{"compound": "BuPO3H2 adsorbed on amorphous SiO2 with 4.1 OH per nm²", "system": "molecular adsorbate, areal density 0.69 nm⁻²", "method": "r2SCAN+rVV10", "remark": "one small patch, and a learned potential made the glass; the surface is metastable, as it has a lower form", "deformation energy of the substrate [eV]": 0.23, "adsorbate deformation energy [eV]": 0.14, "interaction term of the adsorption energy, with adsorbate and surface in their deformed geometries [eV]": -1.96, "dispersion component of the adsorption energy from the nonlocal correlation functional [eV]": -0.50}